With r2SCAN, we obtain for Zn5Ir [Cmmm] an interband ε2 (0.5 eV) of 32, an interband ε2 (0.75 eV) of 38, an interband ε2 (1 eV) of 47, an interband ε2 (1.25 eV) of 32, an interband ε2 (1.5 eV) of 18 and an interband ε2 (2 eV) of 18.
Calculations on In6PdGe2 [P-62m] with r2SCAN yield an interband ε2 (3 eV) of 11 and an interband ε2 (5 eV) of 3.4.
Calculations on TaFeB4 [P6/mmm] with r2SCAN yield an interband ε2 (0.5 eV) of 37, an interband ε2 (0.75 eV) of 43, an interband ε2 (1 eV) of 33, an interband ε2 (1.25 eV) of 33, an interband ε2 (1.5 eV) of 26 and an interband ε2 (2 eV) of 22.
With r2SCAN, we obtain for In2Ir5B4 [Cm] an interband ε2 (3 eV) of 17 and an interband ε2 (5 eV) of 12.
Calculations on Bi6Au2Pt [P-31m] with r2SCAN+rVV10 yield an interband ε2 (3 eV) of 12 and an interband ε2 (5 eV) of 4.8.
With r2SCAN, we obtain for GaZn8Au6 [R-3] an interband ε2 (3 eV) of 13 and an interband ε2 (5 eV) of 4.2.
Calculations on Ni2SeS [Cmm2] with r2SCAN yield an interband ε2 (0.5 eV) of 52, an interband ε2 (0.75 eV) of 32, an interband ε2 (1 eV) of 26, an interband ε2 (1.25 eV) of 19, an interband ε2 (1.5 eV) of 14 and an interband ε2 (2 eV) of 6.6.
Calculations on Pt4SrSi4 [I4/m] with r2SCAN yield an interband ε2 (3 eV) of 19 and an interband ε2 (5 eV) of 7.8.